crystal & case & method & remark & result \\
\hline
unbroken Si-O bond near the HfSiO$_4$-on-Si(001) interface & 0.1 Å into the Si from interface 1, the upper (001) face of Si against HfSiO4, total charge 0, reaction: among the atoms of Si-O + H2O, a step that breaks O-H and forms Si-O and O-H & r2SCAN+rVV10 & one path at one site in one model; a more direct path may be much lower; not checked against measurements & forward barrier 1.80 eV; reverse barrier 0.56 eV \\
an O vacancy near the interface of SiO2 on the polar faces of Al0.25Ga0.75N & 1.1 Å into the amorphous SiO2 from interface 2, the N face, (000-1), of Al0.25Ga0.75N against SiO2, total charge 0, reaction: Si-Si + a free H atom → Si• + H-Si, or a bridge of H & RPBE & one path at one site in one model; not checked against measurements & forward barrier 0.17 eV; reverse barrier 1.37 eV; reaction energy (final less initial state) -1.20 eV \\
N-Ga3 dangling bond near the polar GaN/SiO$_2$ interfaces & 0.9 Å into the GaN from interface 2, the N face, (000-1), of GaN against SiO2, total charge 0, reaction: N-H + H′2 → N-H′ + HH′ & HSE06 & one path at one site in one model; an end point may not be fully relaxed; not checked against measurements & forward barrier 2.47 eV; reverse barrier 2.47 eV; reaction energy (final less initial state) 0.00 eV \\
near-interface dangling-bond defect on a C atom bonded to three Si atoms, in SiO$_2$ on the polar (0001)/(000-1) surfaces of 4H-SiC & 0.8 Å into the 4H-SiC from interface 2, the C face, (000-1), of 4H-SiC against SiO2, total charge +1, reaction: among the atoms of C-H + H in a bond of the channel, a step that breaks C-H and Si-H and forms C-H and C-Si & HISS & one path at one site in one model; a more direct path may be much lower; the same calculation in HSE06 missed its lab check & forward barrier 1.02 eV \\
•Ge≡Si3 dangling-bond center close to the SiO$_2$/relaxed Si$_{0.75}$Ge$_{0.25}$(001) interface & 0.5 Å into the Si0.75Ge0.25 from interface 2, total charge 0, reaction: Ge• + HCl → Ge-Cl + H & HSE06 & one path at one site in one model; the released atom ends up bonded, not free; not checked against measurements & forward barrier 0.95 eV; reverse barrier 0.84 eV; reaction energy (final less initial state) 0.12 eV \\
V_O near the a-Al$_2$O$_3$/a-SiO$_2$ interface & 6.1 Å into the amorphous SiO2 from interface 1, total charge 0, reaction: among the atoms of Si-Si + a free H atom, a step that forms Si-H & HISS & one path at one site in one model; a more direct path may be much lower; not checked against measurements & forward barrier 0.07 eV; reverse barrier 3.62 eV \\
O vacancy near the a-Al$_2$O$_3$/ZnO(11$\bar{2}$0) interface & 3.8 Å into the ZnO from interface 1, total charge 0, reaction: the O vacancy + H2 → 2 H on its cations & r2SCAN+rVV10 & one path at one site in one model; not checked against measurements & forward barrier 0.25 eV; reverse barrier 1.54 eV; reaction energy (final less initial state) -1.29 eV \\
Si dangling-bond defect of the Si_2O≡Si type near the interface of Al$_2$O$_3$ on Si(001) & 0.6 Å into the Si from interface 2, the lower (001) face of Si against Al2O3, total charge 0, reaction: Si• + HF → Si-F + H & r2SCAN+rVV10 & one path at one site in one model; the released atom ends up bonded, not free; an end point may not be fully relaxed; more than one step, with one saddle converged; the path dips below its start; not checked against measurements & forward barrier 1.06 eV \\
V_O near the orthorhombic Hf$_{0.5}$Zr$_{0.5}$O$_2$(100)/amorphous SiO$_2$ interface & 5.9 Å into the orthorhombic Hf0.5Zr0.5O2 from interface 1, total charge +2, reaction: H in the O vacancy + H on a nearby anion → the vacancy + H2 & HISS & one path at one site in one model; the reactants have a lower arrangement; not checked against measurements & forward barrier 1.05 eV; reaction energy (final less initial state) 0.90 eV \\
Si dangling bond back-bonded to three Si atoms near the HfO$_2$/Si(001) interface & 0.6 Å into the Si from interface 1, the upper (001) face of Si against HfO2, total charge 0, reaction: Si• + HCl → Si-Cl + H & HISS & one path at one site in one model; the bonds that change differ from those named; the released atom ends up bonded, not free; not checked against measurements & forward barrier 0.12 eV; reverse barrier 1.71 eV; reaction energy (final less initial state) -1.59 eV \\